DFT results

Compound & Symmetry & Case & experimental value & Functional & Remark & Result \\
\hline
MgFe2 & Fd-3m & - & - & PBEsol+DMFT & - & largest lasting moment of a d shell in the paramagnet 1.273 μB; largest instantaneous moment of a d shell 2.086 μB \\
monoclinic In₅Al₃P₇Sb & Pm, #6 & neutral antisite Al on the In sublattice (AlIn) (site 2 of 5), pure-element reservoirs, 32-atom supercell & - & r2SCAN & - & defect formation energy -0.7 eV \\
tetragonal BeZnSn₂As₄ & I4̄2m, #121 & - & - & HSE06 & - & theoretical smallest direct gap 0.953 eV \\
orthorhombic NbVMo₂B₄ & Amm2, #38 & - & - & HSE06 & - & theoretical band gap 0.0 eV \\
Cd3ZnS3Se & Cm & (010) surface, 8.1 Å film & - & optB88-vdW & doubtful: it includes the strain energy of another functional's geometry & surface energy 0.4 J/m2 \\
YCo2Ga2 & I4/mmm & (100) surface, 8.0 Å film & - & r2SCAN & - & density of states within about 0.2 eV of the Fermi level 1.036 states/eV per atom \\
hexagonal Zn₂Mo₃O₈ & P6₃mc, #186 & - & - & r2SCAN & doubtful: this method may have relaxed the cell to another structure than the given one & density of states within about 0.4 eV of the Fermi level 0.054 states/eV per atom \\
tetragonal LaCoGe₃ & I4mm, #107 & - & band gap = 0 eV (a metal, no gap) & HSE03 & - & theoretical band gap 0.0 eV \\
tetragonal Ti₃WAl₂ & P4/mmm, #123 & neutral He interstitial (Heᵢ), supercell of 24 atoms & - & LDA & - & density of states within about 0.4 eV of the Fermi level 0.747 states/eV per atom \\
orthorhombic Sc₂BiSbO₈ & Cmmm, #65 & - & - & r2SCAN+D3(BJ)-ATM & - & volume 12 Å³/atom \\
Pt4PdCu7 & P-3m1 & Mn substituting for Cu (site 1 of 4), 14.3% Mn & - & PBEsol+DMFT & - & largest lasting moment of a d shell in the paramagnet 3.714 μB; largest instantaneous moment of a d shell 3.845 μB \\
tetragonal SrZn₄Si₃ & P4/mmm, #123 & - & - & HSE06 & - & density of states within about 0.4 eV of the Fermi level 0.171 states/eV per atom \\
monoclinic BaSrY₂F₁₀ & C2/m, #12 & - & - & PBEsol & - & volume 20 Å³/atom \\
monoclinic Y₆As₅Bi & C2/m, #12 & (010) face, 6.2 Å thick film & - & optB88-vdW & doubtful: it includes the strain energy of another functional's geometry & surface energy 1.7 J/m2 \\
cubic perovskite cesium strontium fluoride & - & O replacing F (OF), site fraction 1/21 & - & PBEsol & - & net spin moment of the cell 1 μB; largest spin moment on one atom 0.902 μB \\
Mg3La3Ir2Au & P-62m & (10-10) surface, 6.5 Å film & - & PBEsol & - & density of states within about 0.2 eV of the Fermi level 0.659 states/eV per atom \\
cubic Cu₃FeSe₄ & P4̄3m, #215 & Cr replacing Fe (CrFe), site fraction 1/4 & - & PET-OMat-S (machine-learned potential) & - & substitution energy -1.0 eV \\
Mg2Al4Si5O18 & Cccm & neutral Al vacancy (site 2 of 2), 58-atom cell & - & LDA & - & theoretical widest gap near the Fermi level 4.238 eV; theoretical gap between filled and empty levels 0.000 eV \\
delafossite silver indium oxide & - & Cd replacing In (CdIn), site fraction 1/7 & - & LDA & doubtful & net spin moment of the cell 0.978 μB \\
trigonal Co₇Ni₂Cu & P3m1, #156 & Mn replacing Co (MnCo) (site 5 of 7), Mn doping level: 14.3% & - & r2SCAN & - & density of states within about 0.4 eV of the Fermi level 0.756 states/eV per atom; spin polarisation near the Fermi level -50.89 %; net spin moment of the cell 15.1 μB; largest spin moment on one atom 3.125 μB \\
Co4Ni & C2/m & (100) surface, 7.1 Å film & - & vdW-DF2 & - & density of states within about 0.2 eV of the Fermi level 1.099 states/eV per atom; spin polarisation near the Fermi level -73.76 %; largest spin moment on one atom 1.840 μB \\
tetragonal aluminum antimonide & P4₂/mnm, #136 & neutral Al monovacancy (VAl), 32-atom supercell, Al-rich conditions & - & HSE06 & doubtful: it includes the strain energy of another functional's geometry & defect formation energy 3.5 eV \\
Ba2Zr6O13 & C2/m & neutral Ba-on-Zr antisite (site 2 of 3), 42-atom cell, from the pure elements & - & HSE06 & doubtful: it includes the strain energy of another functional's geometry & defect formation energy -0.6 eV \\
orthorhombic SrSnO₂ & Pmmn, #59 & - & - & MS0 & - & hole mass (harmonic mean over directions) 1.535 m_e \\
PbGe2F6 & C2/m & (010) surface, 13.9 Å film & - & PBEsol & - & theoretical band gap 3.4 eV \\
monoclinic Ge₇Si₄C & Cm, #8 & neutral antisite Ge on the Si sublattice (GeSi) (site 4 of 4), supercell of 36 atoms & - & r2SCAN & - & mean outward shift of the defect site's first shell of neighbours 0.037 Å; largest shift of a host atom 0.042 Å \\
AlB2-type molybdenum diboride & - & Se replacing B (SeB), Se doping level: 6.25% & - & PBEsol & - & density of states within about 0.4 eV of the Fermi level 0.305 states/eV per atom \\
monoclinic La₆NSe₃S₂ & C2/m, #12 & (010) face, 6.1 Å thick film & - & PBEsol & - & surface energy 1.0 J/m2 \\
Ti2NbGe2 & P4/mbm & (100) surface, 10.2 Å film & - & LDA & - & work function 4.4 eV \\
CaPt2O4 & P42/mmc & - & - & HSE03 & - & density of states within about 0.4 eV of the Fermi level 0.498 states/eV per atom \\
monoclinic K₃LaF₆ & C2/m, #12 & (010) face, 6.7 Å thick film & - & SevenNet-l3i5 (machine-learned potential) & - & surface energy 0.2 J/m2 \\
rhombohedral BaMg₂Ag₄Zn & R3̄m, #166 & Au replacing Ag (AuAg) (13-fold site), site fraction 1/16 & - & r2SCAN & - & substitution energy -0.7 eV \\